Calculated properties

| crystal | case | theory | remark | result |
|---|---|---|---|---|
| MgSiO3 in the amorphous state | reaction Si-O + HCl → Si-Cl + H-O of one molecule with one Si-O bond, one 1.63 Å Si–O bond chosen for a low transition state, attacked Si bonded to 4 O, leaving O bonded to 1 Si and 2 Mg at 113° and 127° to the bond, in the product | r²SCAN+rVV10 | a learned potential made the glass; other bonds change too; the molecule falls apart with no barrier; the attacked bond doesn't fully break | Bader charge on the attacked Si atom 3.21 e; Bader charge of the leaving oxygen -1.51 e; Bader charge on the Cl atom of the molecule -0.81 e; Bader charge of the transferred hydrogen 0.66 e |
| TiSi2O6 in the amorphous state | reaction Si-O + H2O → Si-OH + H-O of one molecule with one Si-O bond, transition state for attack on a representative 1.61 Å Si–O bond, attacked Si coordinated by 4 O, leaving O by 2 Si at 134° to that bond | r²SCAN+rVV10 | a learned potential made the glass; other bonds change too; the attacked bond doesn't fully break | Bader charge on the attacked Si atom 3.23 e; Bader charge of the leaving oxygen -1.52 e; Bader charge on the O atom of the molecule -1.30 e; Bader charge of the transferred hydrogen 0.68 e |
| hydrogenated amorphous silicon-carbon alloy (a-SiC:H) with 42 at.% H (model composition Si40C44H60) | reaction Si-H + HBr → Si-Br + H2 of one molecule with one Si-H bond, at one 1.49 Å bond picked for a low product, with the attacked Si bonded to 1 H and 3 C, and the leaving H to 1 Si, in the product | r²SCAN+rVV10 | the glass is a bond-switching model | Bader charge on the attacked Si atom 2.72 e; Bader charge on the Br atom of the molecule -0.71 e |
| a-SiOC (9 at.% C, H-free, Si42C10O64 supercell) | reaction Si-C + HCl → Si-Cl + H-C of one molecule with one Si-C bond, final state for a typical Si–C bond (1.89 Å), Si coordinated by 2 O and 2 C, leaving C coordinated by 4 Si, angles to the bond 82°, 112° and 120° | r²SCAN+rVV10 | the glass is a bond-switching model | Bader charge on the attacked Si atom 2.99 e; Bader charge of the leaving carbon -2.07 e; Bader charge on the Cl atom of the molecule -0.73 e; Bader charge of the transferred hydrogen 0.00 e |
| hydrogenated silicon-rich silicon nitride (SRN, a-SiN:H, H atomic fraction 13%) represented by Si52N56H16 | reaction Si-H + HBr → Si-Br + H2 of one molecule with one Si-H bond, at one 1.48 Å bond picked as typical, with the attacked Si bonded to 1 H, 2 N and 1 Si, and the leaving H to 1 Si, in the product | r²SCAN+rVV10 | the glass is a bond-switching model | Bader charge on the attacked Si atom 1.77 e; Bader charge on the Br atom of the molecule -0.69 e |